Calculated properties

Formula  System  Method  Remark  ¹⁷O quadrupolar coupling constant C_Q [MHz]  Voronoi spin population of the atom [electrons]
α-quartz silicon(IV) oxide  Li_i, charge 0, spin 1/2, about C1 symmetry, nucleus: O with 2 Si at 1.60 to 1.76 Å and 1 Li at 1.82 Å, 1.76 Å from the atom with the most spin  r²SCAN on HSE06 geometries  this charge is never the stable one; its structure isn't quite that of the measured centre  -4.28  0.121